1. (110) tetragonal Fe3Ni2 surface (space group I4/mmm), t_film = 3.5 Å: DFT-PBE calculated band gap 0.0 eV
2. cubic Pb4TeSe3 (space group Pm-3m): rev-vdW-DF2 bulk modulus 47 GPa